Computed values

1. a-InGaZnO$_{4}$ (low density, 4.75 g/cc), O atom (bonded to 1 Ga and 2 Zn at 1.87 to 1.98 Å), quenched sample no. 4, free of defects: LAK on r2SCAN geometries (remark: such values missed their lab check; a learned potential made the glass) quadrupole coupling C_Q of ¹⁷O 4.05 MHz